Calculated properties

H2S adsorbed on bare cubic TaN(100), distorted (coverage 0.65 per nm², intact) was studied in rev-vdW-DF2 (remark: the thin slab distorts; the surface is metastable, as it has a lower form; at best metastable, as a reacted form is lower in r2SCAN+rVV10), where its shortest bond from adsorbate S to surface Ta equals 2.62 angstrom.

MoCl5 adsorbed on a full inhibitor layer of (dimethylamino)trimethylsilane (bound by SiMe3(NMe2) + H* → SiC3H9* + C2H7N; 2.7 per nm²), less one molecule per cell, on model native oxide of W: a-WO3, 4.1 OH nm⁻² (supercell area of 1.46 nm²) was studied in transition-state theory on rev-vdW-DF2//r2SCAN+rVV10 (remark: not checked against measurements; one patch of a glass that a learned potential made; with estimated vibrations), where its Arrhenius activation energy of molecular desorption at 400 °C equals 0.61 eV, its log10[k_des,mol (s⁻¹)] at 250 °C equals 11.3 and its log10[k_des,mol (s⁻¹)] at 400 °C equals 12.7.

Within HSE06 on r2SCAN geometries, slip by 1/2[1-10] on the (111) plane in cubic GaAs (F-43m, no. 216) (shuffle set, n = 2×10²⁰ cm⁻³) (remark: not checked against measurements) is found to have a γ_usf, relaxed parallel as well as perpendicular to the slip plane of 1177 mJ/m².

Within r2SCAN+rVV10, one He atom in amorphous-phase HfSiO4 (single-cell bottleneck in a ring containing 2 hafnium, 3 silicon and 5 oxygen atoms, center-to-nearest-atom distance 2.28 Å in the pristine glass, closest approach 2.39 Å between He and O) (remark: a learned potential made the glass) is found to have a hop distance over the barrier of 4.9 angstrom, a greatest start-to-end displacement of an atom of the glass matrix in the activated hop of 0.1 angstrom, a barrier height of that single hop above the higher of its two minima, at coarser numerical settings of 0.16 eV and an ETS − E(deeper site) for that single hop at coarser settings of 0.28 eV.

the formation of Mo(NH2)Br2* and H* from Mo(NH3)Br2* on the Mo/N-terminated β-Mo2N(001) slab was studied in r2SCAN+rVV10//rev-vdW-DF2 (remark: this method puts whole depositions too far uphill), where its reaction energy at infinite separation of the adsorbed species equals -0.30 eV.

An In atom (bonded to 5 O; to 6 O without the defect; 3.67 Å from the defect) at interstitial H (charge -1; as H on metal; nearest metals Zn at 1.6 Å, In at 1.8 Å, In at 3.2 Å, In at 3.4 Å and Ga at 3.5 Å) in In-Ga-Zn oxide (amorphous, 2:1:1 metal atomic ratio) was studied in LAK on r2SCAN geometries (remark: such values missed their lab check, which had only other elements; a learned potential made the glass; usually not the lowest form at this charge; includes a lasting rearrangement of the glass), where its indium-115 quadrupolar coupling C_Q equals 352 MHz.

An In atom (bonded to 6 O; 3.24 Å from the defect) at interstitial H (charge +1; as a hydroxyl; nearest metals Ga at 2.5 Å, Ga at 2.5 Å, In at 2.6 Å, Ga at 2.7 Å and In at 3.1 Å) in In-Ga-Zn oxide (amorphous, 2:2:1 metal atomic ratio) was studied in LAK on r2SCAN geometries (remark: such values missed their lab check, which had only other elements; a learned potential made the glass), where its indium-115 quadrupolar coupling C_Q equals -230 MHz.

Within DD-r2SCAN, a vacancy of Ge in diamond-cubic Ge (Fd-3m) (in its lowest form at each charge) (remark: the spin is unsure) is found to have a charge-state -1 relaxation volume, Fermi level pinned to the valence band edge of -15.4 Å^3, a relaxation volume (charge state -1, electron reservoir at the CBM) of -23.1 Å^3, a slope of defect formation energy vs. (001) biaxial tensile strain, charge state -1, Fermi level at VBM of 92 meV/% and a linear coefficient of E_f(ε) for uniaxial stress in the [110] direction, ε > 0 in tension, charge state -1, εF at the VBM of 45 meV/%.

Within RPBE ΔSCF on r2SCAN+rVV10 geometries, an S atom (bonded to H and C, and to Ni of the surface) of intact adsorbed EtSH on bare (110) face of NiAl (coverage = 1.08/nm2) (remark: not checked against measurements) is found to have a core-level S 2p3/2 binding-energy shift (relative to S bonded to H and C in gaseous EtSH, after adding the adsorbate-free surface's work function) of -0.87 eV.

ferroelectric orthorhombic (Pca2_1) ZrO2(001) sandwiched between RuAl(110) electrodes under short-circuit conditions (8 cation layers thick, CsCl-type RuAl strained to match the film, abrupt interfaces, single domain, polarization referenced to cubic fluorite) was studied in LDA on r2SCAN+rVV10 geometries (remark: not checked against measurements), where its through-thickness electric field in the film (positive along P, negative against it) equals 1.0 MV/cm.

Within r2SCAN+rVV10, a C atom (bonded to 3 H and C; 1.8 Å below the adsorbate-free surface's top heavy atom) of intact adsorbed Hf(MeCp)2Me(OMe) on dehydrated a-SiO2 (strained, exposed Si sites, 1.4 free OH nm⁻²) (coverage = 0.69/nm2) (remark: one small patch, and a learned potential made the glass; the surface is metastable, as it has a lower form) is found to have a length of the C–H bond of 1.09 angstrom and an interatomic distance between bonded C atoms of 1.49 angstrom.

Within scalar-relativistic r2SCAN, an isolated pair of neutral Cs and Ta atoms (lowest electronic state found, head-on collision, by centre-of-mass energy) (remark: not checked against measurements; lacks spin-orbit coupling, which matters here) is found to have a r_min at 1 eV of 2.305 angstrom, a r_min at 3 eV of 2.128 angstrom, a r_min at 10 eV of 1.861 angstrom, a r_min at 30 eV of 1.591 angstrom and a r_min at 100 eV of 1.284 angstrom.

Within r2SCAN on r2SCAN+rVV10 geometries, an N atom (bonded to 2 H and N) of intact adsorbed N2H4 on unpassivated silicon (100) in the p(2×2) tilted-dimer structure (coverage = 0.85/nm2) (remark: at best metastable, as a reacted form is lower) is found to have a Bader charge on N in the ground state of -0.77 e.

Within RPBE on rescaled r2SCAN geometries, a suspended (100)-oriented film, 0.67 nm in thickness, of tetragonal NbP (I4_1md, no. 109) (4-monolayer film, J ∥ [010], 300 K) (remark: not checked against measurements) is found to have a width-normalized ballistic conductance at ΔEF = -0.2 eV of 3.96 G₀/nm, a width-normalized ballistic conductance at ΔEF = -0.1 eV of 3.52 G₀/nm, a width-normalized ballistic conductance at ΔEF = +0.1 eV of 4.46 G₀/nm and a width-normalized ballistic conductance at ΔEF = +0.2 eV of 3.28 G₀/nm.

Within ωB97M-V//ωB97X-D3(BJ), gaseous Ta(NtBu)(OH) (name: (tert-butylimido)(hydroxo)tantalum) (remark: spin-contaminated) is found to have a Ta 6s weight in the hole orbital created by vertical ionization of 58 %, a Ta 5d weight in the hole orbital created by vertical ionization of 34 %, a proportion of the orbital vacated on vertical ionisation lying outside the occupied shells of the free atoms of 6 % and a r.m.s. radius of the orbital that loses an electron on vertical ionisation of 1.7 angstrom.

Within HISS, a near-interfacial C DB (three back bonds to Si) with added H in a stack of Al2O3 on (0001)-face 4H-SiC (1.1 Å deep in 4H-SiC, interface 2, C-face (000-1) 4H-SiC/Al2O3) (remark: one site in one model; shallow levels aren't counted; a lower structure may be missing) is found to have a q (stable for all EF in the 4H-SiC gap) of 0.00 e.

Within r2SCAN-D4/SMD//B3LYP-D4, HF2⁻-mediated Hf–O bond cleavage in the HfF3-OSi(OH)3 cluster model of hafnium silicate in aqueous solution (3 extra explicit H2O, [etchant] = 1 M, incoming ligand coordinates to the metal first) (remark: this method missed its lab check; the metal has fewer neighbors than in many solids, so may react far more easily than its film; the metal may hold too few waters; ωB97M-V's barriers on metals are below measured ones; forms with a further bridge, which can be much lower, were left out) is found to have a ΔG‡(25 °C, largest rise from reactants or any earlier minimum) of 40.0 kJ mol⁻¹ and a base-10 logarithm of the per-bond Eyring rate in s⁻¹ at 25 °C and an etchant concentration of 1 mol L⁻¹ of 5.8.

Within HSE06 on r2SCAN geometries, an ordered alloy with Sc substituting for 1 of 6 Ga atoms in GaN (P6_3mc, no. 186) (wurtzite, charge-neutral Ga5ScN6 supercell, space group P31m, uniaxial tension along [0001], other stress components relaxed) (remark: not checked against measurements; earlier instabilities weren't tested) is found to have an ideal tensile strength estimated at the r2SCAN peak strain of 30.4 GPa.

Within HSE06 hybrid DFT, nitrogen incorporated in place of oxygen in an amorphous oxide of In, Ga and Zn in the atomic ratio 5:1:6 (originally fourfold-coordinated O site, 2.03 Å to In, 2.05 Å to Zn, 2.09 Å to In, 2.44 Å to Zn) (remark: a learned potential made the glass; not checked against measurements, and a related check on crystals missed; the RPA puts such levels lower in energy; one site in one model) is found to have a charge-state transition level (+/-) under the CBM of 0.31 eV.

The reaction Mg* + WF6(g) → [1 W in Mg's place, with 4 F adsorbed]* + MgF2(g) at a top Mg atom (originally bonded to 5 O) on bare MgO(100) (1.41 nm² cell) was studied in ωB97M-V//r2SCAN+rVV10 (remark: not checked against measurements; the new atom lies far from the old one's site), where its reaction energy for the conversion step equals -0.97 eV.

Within r2SCAN+rVV10 with HSE06 band edges, fluorine replacing nitrogen in h-BN (P6_3/mmc, no. 194) (remark: an unsure finite-size correction; such peaks were too low in GaN) is found to have a PL band maximum ħω_max for radiative capture of a CBM electron in charge state +2 of 1.97 eV.

monoclinic Bi7Cu4S12 (C2/m, no. 12) (relaxed using the r2SCAN functional, b the shortest axis and a the longest) was studied in LAK + Boltzmann transport with a constant relaxation time (remark: the same calculation in r2SCAN missed its lab check on Hall coefficients for a constant mean free path; a component's sign depends on the scattering that is assumed; so anisotropic that a polycrystal's value can lie far from the mean), where its direction-averaged ordinary low-field Hall coefficient RH at 295 K (negative for electrons) equals -74.8 ×10⁻¹⁰ m³/C.

Within r2SCAN ΔSCF on r2SCAN+rVV10 geometries, a C atom (bonded to O and Ru) of intact adsorbed tricarbonyl(1,3-cyclohexadiene)ruthenium on bare Cu(111) (coverage 1.14 per nm²) (remark: its lab check passed, but had no case like this; at best metastable, as a reacted form is lower) is found to have a C 1s binding energy (referenced to the Fermi level, calibrated to one measured line) of 286.70 eV.

Within RPBE ΔSCF on r2SCAN+rVV10 geometries, an O atom (in C4H10AlO; bonded to C and Al, and to Ir of the surface) of reacted AlMe2(OiPr) (split into C4H10AlO (on Ir and O) and CH3 (on O)) on Ir(111), with a quarter layer of O in fcc hollows (2×2) (coverage 0.98 per nm²) (remark: not checked against measurements; other products may be lower) is found to have a core-level O 1s binding-energy shift (relative to O bonded to C and Al in gaseous AlMe2(OiPr), after adding the adsorbate-free surface's work function) of -0.36 eV.